Calculated properties

According to HSE06, Sr$_3$MgC$_8$ (Cm) has an average distance from Mg to its 9 nearest neighbors of 2.721 angstrom and an average distance from Sr to its 9 nearest neighbors of 2.922 angstrom.